First-principles data

Crystal & Symmetry & Case & Functional & Remark & Result \\
\hline
Si substituting for Ti at the (131) twin boundary in C54 TiSi2 & - & 1.37 solute atoms per nm², with a the shortest axis and c the longest & LAK + Landauer transport & the same calculation in r2SCAN missed its lab check on pure metals' clean boundaries; may not be converged & change in specific resistance relative to the clean grain boundary -0.13 fΩ m²; RA product 1.78 fΩ m²; R̄ 52.8 %; ballistic Landauer conductance per unit area 0.2966 ×10¹⁵ S/m² \\
uncovered (0001) face of ruthenium & - & O atom (bonded to C, and to Ru of the surface; one of 2 alike) of intact adsorbed CoCp(CO)2, adsorption density 0.99 nm⁻² & RPBE ΔSCF on r²SCAN+rVV10 geometries & its lab check passed, but had no case like this; at best metastable, as a reacted form is lower & oxygen 1s electron binding energy below the Fermi level after calibration against a single experimental peak 530.75 eV \\
the reaction NO* → N* + O* on Mo/N-terminated β-Mo2N(001) & - & - & r²SCAN+rVV10//rev-vdW-DF2 & not checked against measurements & ΔE of reaction with adsorbates at infinite separation -1.83 eV \\
4H-SiC & P63mc & Pb on C's site, 4H polytype, hexagonal (h) C site, neutral, 1e20 defects/cm³ & PBEsol (partly with r²SCAN force constants) + T-matrix and Boltzmann transport & the same calculation in r2SCAN missed its lab check; from a small supercell, whose images affect the defect strongly & in-plane (⊥ c) lattice thermal conductivity at 300 K 120 W m-1 K-1; lattice thermal conductivity along the c axis at 300 K 109 W m-1 K-1 \\
gas-phase reaction Al(OtBu)3 → Al(OH)(OtBu)2 + Me2C=CH2 & - & - & CCSD(T)//PBE0-D3(BJ) & not checked against measurements & single-step enthalpy barrier at 298 K 257.1 kJ mol⁻¹ \\
H interstitial in amorphous In-Zn-O (In:Zn = 1:5) & - & charge +1, H bonded to an O whose neighbours are Zn at 2.01 Å, Zn at 2.10 Å, In at 2.15 Å, next O at 1.69 Å from the H & DFT-r2SCAN & a learned potential made the glass; this method's wavenumbers just missed their lab check & harmonic vibrational frequency of the O-H stretch 3092 cm-1; r(O–H) 0.997 angstrom; net Bader charge of H 0.61 e \\
non-crystalline Al2O3 with 7.2 surface OH groups per square nanometer & - & reaction [C4H9O3P]H* + Ru(EtCp)2 → [C4H9O3P]Ru(EtCp)* + EtCpH (Ru(EtCp)2 = bis(ethylcyclopentadienyl)ruthenium) at a full inhibitor layer of butylphosphonic acid (bound by BuPO3H2 + OH* → PC4H10O3* + H2O; 5.4 per nm²), 1.11 nm² supercell & HSE06-D3(BJ)//r²SCAN+rVV10 & not checked against measurements; an unconfirmed saddle; one patch of a glass that a learned potential made; the reference layer relaxed to a lower form; the slab has a lower form & apparent activation energy relative to the separated reactants 3.31 eV; activation barrier from the adsorbed state 4.05 eV \\
MeSO3H adsorbed on hydroxylated monoclinic HfO2(-111), with 2.3 terminal OH and 2.3 bridging OH per nm² & - & 0.76 intact molecules per nm² & RPBE-D3//r²SCAN+rVV10 & not checked against measurements; at best metastable, as a reacted form is lower in r2SCAN+rVV10 & electronic adsorption energy ΔE_ads, exothermic negative -0.98 eV \\